Calculated properties

YBa2NbO6 (space group P4/mmm)
functional: PBE
remark: doubtful: the gap is so narrow that the bands may be inverted
directional harmonic mean hole mass ⟨1/mh*⟩⁻¹: 0.729 mₑ